Formula; Space group; System; Theory; Remark; Result
Zr2SnC MAX phase; P6_3/mmc, hexagonal; -; DFT-r2SCAN; -; "percentage change in lattice constant a for a volume change of 1% 0.35; % change in c per 1% change in cell volume 0.29"
GeIrTe; P21/c; holes; HSE06+SOC; -; "thermopower at 900 K for a doping level of 1e+18 cm⁻³ 696 μV K⁻¹; thermopower at 900 K for a doping level of 1e+19 cm⁻³ 501 μV K⁻¹; thermopower at 900 K for a doping level of 1e+20 cm⁻³ 308 μV K⁻¹; thermopower at 900 K for a doping level of 1e+21 cm⁻³ 139 μV K⁻¹"
zinc gallium aluminum selenide (ZnGaAlSe4); I-4, tetragonal; -; DFT-r2SCAN; -; "centroid of the Zn-projected phonon DOS 143 cm-1; centroid of the Ga-projected phonon DOS 178 cm-1; centroid of the Al-projected phonon DOS 313 cm-1; centroid of the Se-projected phonon DOS 153 cm-1"
ferroelectric RbH2PO4; Fdd2; -; DFT-r2SCAN; -; "elastic constant C11 37.6 GPa; elastic constant C12 29.0 GPa; elastic constant C13 14.6 GPa; elastic constant C22 36.3 GPa; elastic constant C23 14.6 GPa; elastic constant C33 54.4 GPa"
CaPt5 intermetallic; P6/mmm, hexagonal; -; DFT-r2SCAN; -; "average self-force constant of Ca 50 N/m; average self-force constant of Pt 197 N/m"
chalcopyrite ZnSnN2; I-42d; -; DFT-r2SCAN; -; static dielectric constant κ 13.4
Ti4Ge3Si; P21/m; -; DFT-r2SCAN; -; "superconducting transition temperature for μ* = 0.10 0.00 K; superconducting transition temperature for μ* = 0.16 0.00 K"
NdScO3; Pnma; holes; DFT-HSE06; -; "thermopower at 600 K for a doping level of 1e+18 cm⁻³ 792 μV K⁻¹; thermopower at 600 K for a doping level of 1e+19 cm⁻³ 594 μV K⁻¹; thermopower at 600 K for a doping level of 1e+20 cm⁻³ 397 μV K⁻¹; thermopower at 600 K for a doping level of 1e+21 cm⁻³ 209 μV K⁻¹"
magnesium tantalum sulfide (MgTa2S4); Imm2, orthorhombic; -; DFT-r2SCAN; -; "max. longitudinal piezo coefficient e 0.15 C/m2; max. longitudinal piezo coefficient d 3.5 pC/N; largest piezoelectric shear constant d 9.0 pC/N; magnitude of the piezoelectric charge constant under hydrostatic pressure 0.8 pC/N; maximum longitudinal piezoelectric voltage coefficient 31.1 mV m/N; square of the maximum thickness-mode electromechanical coupling factor 0.1 %"
In2MoO6; P42/mnm; holes; HSE06+SOC; -; "thermopower at 300 K for a doping level of 1e+18 cm⁻³ 579 μV K⁻¹; thermopower at 300 K for a doping level of 1e+19 cm⁻³ 382 μV K⁻¹; thermopower at 300 K for a doping level of 1e+20 cm⁻³ 194 μV K⁻¹; thermopower at 300 K for a doping level of 1e+21 cm⁻³ 60 μV K⁻¹"
Na2LiBe2F7; P-421m; -; DFT-r2SCAN; -; "elastic constant C11 68.4 GPa; elastic constant C12 38.5 GPa; elastic constant C13 24.5 GPa; elastic constant C33 71.4 GPa; elastic constant C44 10.8 GPa; elastic constant C66 27.1 GPa"
alpha-GaPO4; P3_121, trigonal; n-type conduction; HSE06+SOC; -; "peak relaxation-time-normalized power factor at 300 K 2.9 ×10¹⁰ W/(m K² s); peak relaxation-time-normalized power factor at 600 K 8.2 ×10¹⁰ W/(m K² s); peak relaxation-time-normalized power factor at 900 K 14 ×10¹⁰ W/(m K² s)"
La2 Mn2 O3 Se2; I4/mmm, tetragonal; at 300 K; DFT-r2SCAN; -; "intragrain lattice thermal conductivity along a for a grain size of 100 nm 2.9 W/mK; intragrain lattice thermal conductivity along b for a grain size of 100 nm 2.9 W/mK; lattice thermal conductivity along the c axis within a single 100 nm grain 0.67 W/mK"
Ge3 S4 Sr1; Pm, monoclinic; at 300 K; DFT-r2SCAN; -; "phonon thermal conductivity (κph) 1.9 W/mK; κL (isotopically pure) 1.9 W/mK; lattice thermal conductivity κL for 100 nm grains 1.6 W/mK; phonon thermal diffusivity Dph 1.1 mm²/s; isochoric volumetric heat capacity 1.73 MJ/(m³ K); anharmonic phonon linewidth as a percentage of phonon frequency (weighted by heat capacity) 3.0"
Ba2RhOF6; Cc; -; DFT-r2SCAN; -; magnetization M 0.00 Bohr magnetons per atom
TiSn9O20; C2/m; at 300 K; DFT-r2SCAN; -; "phonon frequency at 50% of cumulative κ_lat (grain size 100 nm) 117 cm-1; phonon frequency at 90% of cumulative κ_lat (grain size 100 nm) 243 cm-1"
spiroffite (Mn2Te3O8); -; -; r²SCAN+U; without LO-TO splitting; maximum zone-center phonon frequency (no LO-TO splitting) 755 cm-1
SrRuO3; C2/m; -; DFT-r2SCAN; -; "F_vib including zero-point energy at 50 K 66 meV per atom; F_vib including zero-point energy at 100 K 64 meV per atom; F_vib including zero-point energy at 200 K 56 meV per atom; F_vib including zero-point energy at 298 K 40 meV per atom; F_vib including zero-point energy at 600 K -46 meV per atom; F_vib including zero-point energy at 1000 K -214 meV per atom"
Fe1 Mg3 O8 Si2; Pmc2_1, orthorhombic; at 300 K; r²SCAN+U; -; "cubic-to-harmonic force ratio in percent at classical thermal displacements 14; percentage contribution of four-phonon processes to the scattering of heat-carrying phonons 5; percent of lattice heat conduction due to interband phonon tunneling 6"
YCu3S3; R-3; -; DFT-r2SCAN; -; "electronic dielectric constant 8.79; ionic permittivity 6.35; refractive index n 2.96; birefringence magnitude 0.185; normal-incidence reflectance below the band gap 0.245; clamped-ion polarisability 21.1 Å³ per formula unit"
K3 O3 S1 V1; P2_1/m, monoclinic; n-type conduction; r²SCAN+SOC; The electrons are so heavy that they may hop rather than move in bands, which the calculation assumes; "thermopower at 900 K for a doping level of 1e+18 cm⁻³ -833 μV K⁻¹; thermopower at 900 K for a doping level of 1e+19 cm⁻³ -635 μV K⁻¹; thermopower at 900 K for a doping level of 1e+20 cm⁻³ -436 μV K⁻¹; thermopower at 900 K for a doping level of 1e+21 cm⁻³ -237 μV K⁻¹"
scandium tantalum sulfide (ScTaS4); P2/m, monoclinic; -; DFT-HSE06; -; "electronic dielectric constant 8.99; refractive index n 3.00; birefringence magnitude 1.046; normal-incidence reflectance below the band gap 0.250; clamped-ion polarisability 22.1 Å³ per formula unit"
Ba1 H2 O10 V2 Zn3; R-3m, rhombohedral; -; DFT-HSE06; -; "electronic dielectric constant 3.58; refractive index n 1.89; birefringence magnitude 0.023; normal-incidence reflectance below the band gap 0.095; clamped-ion polarisability 23.5 Å³ per formula unit"
ordered Sn0.125Ge0.875; P-43m, cubic; at 300 K; DFT-r2SCAN; -; "cubic-to-harmonic force ratio in percent at classical thermal displacements 15; percentage contribution of four-phonon processes to the scattering of heat-carrying phonons 8; percent of lattice heat conduction due to interband phonon tunneling 0.00"
SrAgGaF6; P-31c; -; DFT-HSE06; -; "electronic dielectric constant 2.24; refractive index n 1.50; birefringence magnitude 0.040; normal-incidence reflectance below the band gap 0.039; clamped-ion polarisability 9.12 Å³ per formula unit"
B2AsP; P-4m2; at 300 K; DFT-r2SCAN; -; "cubic-to-harmonic force ratio in percent at classical thermal displacements 10; percentage contribution of four-phonon processes to the scattering of heat-carrying phonons 4; percent of lattice heat conduction due to interband phonon tunneling 0.00"
Ag1 Al1 S1 Se1; Cc, monoclinic; -; DFT-r2SCAN; -; "elastic constant C11 96.0 GPa; elastic constant C12 41.5 GPa; elastic constant C13 54.4 GPa; elastic constant C22 98.7 GPa; elastic constant C23 56.3 GPa; elastic constant C33 74.3 GPa"
lanthanum copper magnesium sulfide (LaCuMg2S4); Cmcm, orthorhombic; holes; r²SCAN+SOC; -; "thermopower at 900 K for a doping level of 1e+18 cm⁻³ 711 μV K⁻¹; thermopower at 900 K for a doping level of 1e+19 cm⁻³ 514 μV K⁻¹; thermopower at 900 K for a doping level of 1e+20 cm⁻³ 320 μV K⁻¹; thermopower at 900 K for a doping level of 1e+21 cm⁻³ 150 μV K⁻¹"
BaCa2V2O8; R-3; -; DFT-r2SCAN; -; "one-dimensional rms displacement of Ba atoms at 0 K 0.039 Å; one-dimensional rms displacement of Ca atoms at 0 K 0.051 Å; one-dimensional rms displacement of V atoms at 0 K 0.039 Å; one-dimensional rms displacement of O atoms at 0 K 0.061 Å"
K2Ni(H2P2O7)2·2H2O; P-1, triclinic; -; r²SCAN+U and HSE06; -; max. polar LO freq. 3461 cm-1
cesium zinc phosphide (CsZn4P3); P4/mmm, tetragonal; -; DFT-r2SCAN; -; computed band-gap energy 0.39 eV
potassium uranium oxide (K4UO5); P-1, triclinic; holes; HSE06+SOC; The holes are so heavy that they may hop rather than move in bands, which the calculation assumes; "peak relaxation-time-normalized power factor at 300 K 4.0 ×10¹⁰ W/(m K² s); peak relaxation-time-normalized power factor at 600 K 3.0 ×10¹⁰ W/(m K² s); peak relaxation-time-normalized power factor at 900 K 2.3 ×10¹⁰ W/(m K² s)"